DFT results

Calculations on a surface Co atom (bonded to 9 Co, and to O and C of the adsorbate; 0.1 Å above the adsorbate-free surface's top heavy atom; one of 2 alike) beside reacted W(CO)6 (split into C5O5W (on Co) and CO (on Co)) on bare Co(0001) slab (coverage 1.19 × 10¹⁴ cm⁻²) with r²SCAN ΔSCF on r²SCAN+rVV10 geometries (remark: its lab check passed, but had no case like this; other products may be lower; about the mean of a spin-split line) yield a Co 2p3/2 chemical shift referenced to the substrate's own Co 2p3/2 line of -0.14 eV, a Co 2p3/2 initial-state shift vs. the substrate line of -0.15 eV and a final-state component of the Co 2p3/2 CLS (referenced to the substrate line) of 0.01 eV. With r²SCAN ΔSCF on r²SCAN+rVV10 geometries, we obtain for a surface Co atom (bonded to 7 Si, and to Ge of the adsorbate; 0.4 Å below the adsorbate-free surface's top heavy atom) beside reacted GeCl4 (split into Cl3Ge (on Co and Si) and Cl (on Co and Si)) on clean CoSi2(111) with the surface stacking sequence Si/Co/Si (coverage 0.91 × 10¹⁴ cm⁻²) (remark: its lab check passed, but had no case like this; other products may be lower) a Co 2p3/2 chemical shift referenced to the substrate's own Co 2p3/2 line of 0.17 eV, a Co 2p3/2 initial-state shift vs. the substrate line of 0.29 eV and a final-state component of the Co 2p3/2 CLS (referenced to the substrate line) of -0.12 eV.